DFT results

α-tin (at 2 gigapascals) was studied in DFT (r2SCAN), where its length of lattice vector a equals 6.476 Å, its density equals 5.805 g/cm³, its average distance from each atom to its closest neighbor equals 2.804 Å, its shortest Sn nearest-neighbour distance equals 2.804 Å, its maximum distance from Sn to its first-shell neighbors equals 2.804 Å and its ΔV/V0 equals -4.118 %. Experimentally, Sn (Fd-3m) at ambient pressure has a = 6.49 Å (293 K, semiconducting tin). Experimentally, Sn (gray tin, Fd-3m) at ambient pressure has a density of 5.75 g/cm³.
Within hybrid DFT (HSE06), Ca3SnSe4 (P4/mmm) is found to have a length of lattice vector a of 4.218 Å, a length of lattice vector c of 11.97 Å, a density of 4.325 g/cm³, an average distance from each atom to its closest neighbor of 2.978 Å, a shortest Se nearest-neighbour distance of 2.969 Å and a maximum distance from Se to its first-shell neighbors of 3.018 Å.
HfTi2S5Se (P3m1) was studied in r2SCAN+D3(BJ), where its length of lattice vector a equals 3.507 Å, its length of lattice vector c equals 17.47 Å, its density equals 4.582 g/cm³ and its average distance from each atom to its closest neighbor equals 2.473 Å.
Within DFT (r2SCAN), RhCu2Ga (P4/mmm) (ε_[110] = +3%, uniaxial) is found to have a length of lattice vector a of 3.647 Å, a density of 9.716 g/cm³, an average distance from each atom to its closest neighbor of 2.536 Å, a shortest Cu nearest-neighbour distance of 2.536 Å, a maximum distance from Cu to its first-shell neighbors of 2.653 Å and a mean transverse normal strain of -0.858 %.
NaAg3TiS4 (P-43m) was studied in DFT (r2SCAN), where its length of lattice vector a equals 6.023 Å, its density equals 3.972 g/cm³ and its average distance from each atom to its closest neighbor equals 2.452 Å.
Mg2CdHgTe4 (P3m1) was studied in hybrid DFT (HSE06), where its length of lattice vector a equals 4.610 Å, its length of lattice vector c equals 15.03 Å, its density equals 5.234 g/cm³, its average distance from each atom to its closest neighbor equals 2.817 Å, its shortest Te nearest-neighbour distance equals 2.806 Å and its maximum distance from Te to its first-shell neighbors equals 2.849 Å.
chalcopyrite CuAlS2 (I-42d) was studied in hybrid DFT (HSE06), where its length of lattice vector a equals 5.341 Å, its length of lattice vector c equals 10.48 Å, its density equals 3.437 g/cm³, its average distance from each atom to its closest neighbor equals 2.280 Å and its avg. distance from Cu to its 4 NNs equals 2.335 Å. When it is measured, a = 5.323, c = 10.44 Å (chalcopyrite, 298 K) and the density is 3.47 g/cm³ (chalcopyrite).
Within DFT (r2SCAN), KAlSbH (R3m) (biaxially strained by +2% in the (0001) plane) is found to have a length of lattice vector a of 4.447 Å, a length of lattice vector c of 18.91 Å, a density of 2.906 g/cm³, an average distance from each atom to its closest neighbor of 2.210 Å, a shortest K nearest-neighbour distance of 2.817 Å and a maximum distance from K to its first-shell neighbors of 2.817 Å.
Within DFT (r2SCAN), Mo2WRu3Ni6 (C2/m) (biaxially strained by -1.2% in the (001) plane) is found to have a length of lattice vector a of 9.028 Å, a b of 5.074 Å, a length of lattice vector c of 6.424 Å, a density of 11.65 g/cm³, an average distance from each atom to its closest neighbor of 2.535 Å and a shortest Ru nearest-neighbour distance of 2.537 Å.
Sb2SSeTe (P2_1/m) was studied in r2SCAN+D3(BJ), where its length of lattice vector a equals 7.102 Å, its b equals 4.073 Å, its length of lattice vector c equals 10.33 Å, its density equals 5.540 g/cm³, its average distance from each atom to its closest neighbor equals 2.713 Å and its conventional-cell β equals 104.7 degrees.
Within DFT (r2SCAN), WPt3 (I4/mmm) (at 5 gigapascals) is found to have a length of lattice vector a of 3.869 Å, a length of lattice vector c of 7.995 Å, a density of 21.35 g/cm³, an average distance from each atom to its closest neighbor of 2.735 Å and an average Pt-site bond length (12 nearest neighbors) of 2.766 Å.
SrZrF6 (strontium hexafluorozirconate) (Fm-3m) was studied in hybrid DFT (HSE06), where its length of lattice vector a equals 8.876 Å, its density equals 2.782 g/cm³ and its average distance from each atom to its closest neighbor equals 2.065 Å.